First-principles data

r2SCAN run on interstitial B at the coincidence interface of B20 CoSi(001) with Ti-terminated TiN(111), one solute atom per 1.15 nm², matched at 6:15 surface cells, rotated by 0°, TiN strained by 1.5% and -2.4% (remark: not checked against measurements; an idealized interface, with no sites tried inside the TiN; r2SCAN probably overstates its magnetism; the host has moments that may be an artifact; the interface was relaxed in a higher electronic state; the conductor would break within itself first) finished: EFS^seg, bulk CoSi interstitial site to CoSi fracture surface (negative if bound) = -1.88 eV